HSE run on InAsSe (P3m1) finished: calculated E_g^dir = 0.16 eV, calculated band gap in the presence of spin-orbit coupling = 0.14 eV